First-principles data

LiPd2F5 (lithium palladium fluoride) (space group I41/amd) | r2SCAN | largest local moment: 1.39 μB | μ0M: 0.00 T | lowest energy among non-FM spin configurations, referenced to FM: -26 meV per magnetic atom
Nb6Mn16Si7 (niobium manganese silicide) (space group Fm-3m) | r2SCAN | largest local moment: 2.84 μB | μ0M: 0.14 T | magnitude of the spin polarisation of the Fermi-level density of states: 20 % | lowest energy among non-FM spin configurations, referenced to FM: -20 meV per magnetic atom
CdFe2F6 (space group C2/c) | r2SCAN | largest local moment: 3.55 μB | μ0M: 0.00 T | lowest energy among non-FM spin configurations, referenced to FM: -13 meV per magnetic atom
V3CoB2 (vanadium cobalt boride) (space group Amm2) | r2SCAN | largest local moment: 1.54 μB | μ0M: 0.42 T | magnitude of the spin polarisation of the Fermi-level density of states: 44 % | lowest energy among non-FM spin configurations, referenced to FM: 464 meV per magnetic atom
Co4S5 (cobalt sulfide) (space group I-4) | r2SCAN | largest local moment: 2.00 μB | μ0M: 0.00 T | magnitude of the spin polarisation of the Fermi-level density of states: 0.0 % | lowest energy among non-FM spin configurations, referenced to FM: -155.5 meV per magnetic atom
A15 PdV3 | PBE | largest local moment: 0.16 μB | μ0M: 0.00 T | magnitude of the spin polarisation of the Fermi-level density of states: 0.0 % | lowest energy among non-FM spin configurations, referenced to FM: -1 meV per magnetic atom
Fe4Na3As2P2 (space group I4/mmm) | r2SCAN | largest local moment: 2.75 μB | μ0M: 0.00 T | magnitude of the spin polarisation of the Fermi-level density of states: 0.0 % | lowest energy among non-FM spin configurations, referenced to FM: -205.9 meV per magnetic atom
TiCuLaSrO6 (space group F-43m) | r2SCAN | largest local moment: 1.01 μB | μ0M: 0.00 T | lowest energy among non-FM spin configurations, referenced to FM: -93.9 meV per magnetic atom
Ba2MnFeO6 (barium manganese iron oxide) (space group C2) | r²SCAN+U | largest local moment: 3.31 μB | μ0M: 0.00 T | lowest energy among non-FM spin configurations, referenced to FM: -27 meV per magnetic atom
Eu2SiS4 (space group Fddd) | PBE | largest local moment: 6.80 μB | μ0M: 0.89 T | magnitude of the spin polarisation of the Fermi-level density of states: 99 % | lowest energy among non-FM spin configurations, referenced to FM: 4 meV per magnetic atom
KV3O6 (space group P-1) | r²SCAN+U (remark: the magnetic order is undecided) | largest local moment: 1.38 μB | μ0M: 0.33 T | lowest energy among non-FM spin configurations, referenced to FM: 0.0 meV per magnetic atom
K2LiTi3As4 (potassium lithium titanium arsenide) (space group C222) | r2SCAN (remark: the magnetic order is undecided) | largest local moment: 0.85 μB | μ0M: 0.14 T | lowest energy among non-FM spin configurations, referenced to FM: 0.0 meV per magnetic atom
Ta-Co-Ni-Ga compound Ta3Co2Ni4Ga3 (space group I4/mmm) | r2SCAN | largest local moment: 1.41 μB | μ0M: 0.00 T | magnitude of the spin polarisation of the Fermi-level density of states: 0.0 % | lowest energy among non-FM spin configurations, referenced to FM: -15 meV per magnetic atom
Ti2Na2Sb2O (space group I4/mmm) | r2SCAN | largest local moment: 0.57 μB | μ0M: 0.00 T | magnitude of the spin polarisation of the Fermi-level density of states: 0.0 % | lowest energy among non-FM spin configurations, referenced to FM: -28 meV per magnetic atom
AgCrF5 (silver chromium fluoride) (space group C2/c) | r²SCAN+U | largest local moment: 2.42 μB | μ0M: 0.50 T
RbNa2FeO2 (rubidium sodium iron oxide) (space group I4/mmm) | r2SCAN | largest local moment: 2.53 μB | μ0M: 0.00 T | lowest energy among non-FM spin configurations, referenced to FM: -13 meV per magnetic atom